Calculated properties

Crystal & Space group & Method & Calculated minimum direct energy gap [eV] & Calculated band gap including spin-orbit coupling [eV] \\
\hline
Na4Zr2Ge3O12 & R-3c, rhombohedral & DFT-HSE06 & 5.59 & 5.59 \\